Simulation summary

1. magnesium sulfide (MgS) in P63mc, (11-20)-plane biaxial strain: -0.75%: DFT-LDA electron effective mass m* 0.24 m_e
2. rhombohedral cadmium titanate: DFT (PBEsol) electron effective mass m* 2.00 m_e
3. Al4TeSe2S in P3m1, +2.25% shear strain between [1-100] and [11-20]: PBE+D3(BJ) electron effective mass m* 0.44 m_e
4. antifluorite Li2Te in Fm-3m: r2SCAN meta-GGA electron effective mass m* 0.35 m_e
5. ordered MoS0.5Se1.5 in P-3m1, (0001)-plane biaxial strain: +1.5%: PBE+D3(BJ) electron effective mass m* 0.66 m_e
6. AlScLa2O6 in Fm-3m: LAK electron effective mass m* 0.62 m_e
7. cuprous chromite (CuCrO2) in C2/m, +1% biaxial strain parallel to (001), zero out-of-plane strain: DFT (PBEsol) electron effective mass m* 0.86 m_e
8. 21R-SiC in R3m, +1.5% biaxial strain in the (11-20) plane: GFN1-xTB (tight binding) electron effective mass m* 0.59 m_e [measured: unstrained SiC (α, wurtzite, P63mc): electron mass = 0.6 m_e]
9. ordered SnTe0.25S0.75Se in P3m1: DFT-LDA electron effective mass m* 0.39 m_e
10. ordered Si1.5Ge1.5N4 in Pm, (001)-plane biaxial strain: +1%: mBJ electron effective mass m* 0.38 m_e
11. ordered In0.5AlGa0.5O3 in R3, +3% biaxial strain parallel to (0001), zero out-of-plane strain: PBE+D3 electron effective mass m* 0.26 m_e
12. SnTeO4 in Cmmm: r2SCAN meta-GGA electron effective mass m* 0.42 m_e
13. TiP2S6 in Fdd2: DFT (PBEsol) (remark: doubtful) electron effective mass m* 2.10 m_e
14. ordered Mg0.2Zn0.8S in R3m, (0001)-plane biaxial strain: -3%: DFT (PBEsol) electron effective mass m* 0.19 m_e
15. calcite-type scandium borate, under +2.4% shear between [0001] and [1-100]: DFT (PBEsol) (remark: doubtful) electron effective mass m* 1.37 m_e
16. CdZn3O4 in Cm: DFT (PBE) electron effective mass m* 0.08 m_e